r2SCAN+rVV10 gives Hg<sub>8</sub>Te<sub>3</sub>Se<sub>5</sub> (space group Cm, #8) a mean electron mass of 0.19 m_e.
DFT-r2SCAN gives InSb<sub>3</sub>STe<sub>5</sub> (space group Cm, #8) a mean electron mass of 0.20 m_e.
optPBE-vdW predicts that ZnRb<sub>2</sub>Cl<sub>2</sub>Br<sub>2</sub> (space group I4/mmm, #139) has a mean electron mass of 0.47 m_e.
mBEEF predicts that CoTaSi (space group F-43m, #216) has a mean electron mass of 0.42 m_e.
DFT-r2SCAN gives Gd<sub>4</sub>Rb<sub>3</sub>CsS<sub>8</sub> (space group R-3m, #166) a mean electron mass of 0.53 m_e.
DFT (LDA) gives RbKC2O2 (space group Cmcm) (-3% uniaxial strain along [010]) a mean electron mass of 0.63 m_e.
LDA (VWN) gives LuSeCl (space group Pmmn, #59) a mean electron mass of 0.52 m_e.
PBEsol+U predicts that NiRbO<sub>6</sub>I (space group P312, #149) (at 4.5 GPa) has a mean electron mass of 2.47 m_e.
DFT-HSE06 predicts that SnHgRb<sub>2</sub>Se<sub>4</sub> (space group I-42m, #121) (on the lattice of K2HgSnSe4) has a mean electron mass of 0.25 m_e.
DFT-PBEsol predicts that CdMg5SSe5 (space group P3m1) has a mean electron mass of 0.20 m_e.
DFT-HSE06 predicts that RhAgCs<sub>2</sub>Cl<sub>6</sub> (space group Fm-3m, #225) (on the lattice of Rb2AgRhCl6) has a mean electron mass of 0.43 m_e.
PBEsol+D3(BJ) gives C<sub>8</sub>H<sub>12</sub> (space group C2/c, #15) (at 6 GPa) a mean electron mass of 1.00 m_e.
WC predicts that NbCu<sub>3</sub>SeTe<sub>3</sub> (space group R3m, #160) has a mean electron mass of 0.96 m_e.
DFT-HSE06 gives SrHOF (space group P6<sub>3</sub>mc, #186) (+1.5% shear strain between [1-100] and [11-20]) a mean electron mass of 0.50 m_e.
rev-vdW-DF2 predicts that Zr<sub>2</sub>HfS<sub>3</sub>Se<sub>3</sub> (space group R3, #146) (-0.5% uniaxial strain along [11-20]) (remark: doubtful) has a mean electron mass of 0.52 m_e.
r2SCAN+D3(BJ) gives C<sub>9</sub>H<sub>9</sub>ClO<sub>3</sub> (space group P2<sub>1</sub>, #4) (at 1.5 GPa) (remark: doubtful: two programs disagree under rVV10) a mean electron mass of 5.98 m_e.
DFT-PBEsol predicts that SnMgSb<sub>2</sub>O<sub>8</sub> (space group C2/m, #12) has a mean electron mass of 0.28 m_e.
SG4 gives C6H4Br2S (space group P21/c) (remark: doubtful) a mean electron mass of 6.06 m_e.
rVV10 predicts that PdTe2Br6 (space group P-1) (at 8 GPa) has a mean electron mass of 0.37 m_e.
DFT-PBEsol gives C12Cl8AuN5O3 (space group C2, monoclinic) (remark: doubtful) a mean electron mass of 5.97 m_e.
DFT-PBEsol gives BePbHgSe3 (space group Cm) a mean electron mass of 0.33 m_e.
DFT-HSE06 gives Zn<sub>3</sub>Mg<sub>3</sub>Se<sub>5</sub>Te (space group P3m1, #156) a mean electron mass of 0.17 m_e.
DFT (LDA) gives MgSbTe<sub>2</sub>Br (space group C2/m, #12) a mean electron mass of 0.19 m_e.
HSE06+D3(BJ) predicts that C<sub>16</sub>H<sub>10</sub>HgN<sub>4</sub>O<sub>2</sub> (space group P-1, #2) has a mean electron mass of 0.97 m_e.